r²SCAN+rVV10 run on CsRbBe2Br6 in C2/c, No. 15 finished: distance to the next valence band = 0.01 eV
DFT-r2SCAN run on PdPtCu2 in Fm-3m finished: unscreened plasma energy of free electrons = 5.92 eV, plasmonic quality −ε1/ε2 at 633 nm = 0.43, sunlight absorbed by an opaque piece = 34 %, daylight through a 10 nm film = 25 %, mean interband ε2 from 800 to 2500 nm = 28
DFT-r2SCAN run on Ba2Sn3Ge in Pmm2 finished: interband ε2 (0.5 eV) = 28, interband ε2 (0.75 eV) = 42, interband ε2 (1 eV) = 25, interband ε2 (1.25 eV) = 14, interband ε2 (1.5 eV) = 12, interband ε2 (2 eV) = 13
r²SCAN+rVV10 run on AgGaGeSe4 in I-4, No. 82 finished: electrons per atom (filled shells, Ag 4d) = 9.8, band centre from the valence band top (filled shells, Ag 4d) = -2.94 eV, electrons per atom (filled shells, Ga 4s) = 1.0, band centre from the valence band top (filled shells, Ga 4s) = -7.25 eV, electrons per atom (filled shells, Ga 4p) = 1.7, electrons per atom (filled shells, Ge 4s) = 1.3
DFT-r2SCAN run on K2U7O22 in Pbam, No. 55 finished: electrons per atom (filled shells, O 2p) = 4.4, band centre from the valence band top (filled shells, O 2p) = -2.59 eV
r²SCAN+rVV10 shifted to the HSE06 gap run on ZnInGaTe2S2 in P1, No. 1 finished: calculated onset above band gap = 0.18 eV, onset of direct absorption at 10 per μm = 2.83 eV, direct absorption at 589 nm = 0.00 per μm, efficiency of an ideal solar cell 0.5 μm thick by direct absorption = 16.3 %
DFT-r2SCAN run on Hf3AlB8 in P6/mmm, No. 191 finished: mean Bader basin volume (Hf) = 11.5 Å³, mean Bader basin volume (Al) = 4.3 Å³, mean Bader basin volume (B) = 9.5 Å³
r²SCAN+rVV10 run on Ge2Te3 in R-3m, No. 166 finished: band centre from the Fermi level (filled shells, Te 5p) = -2.70 eV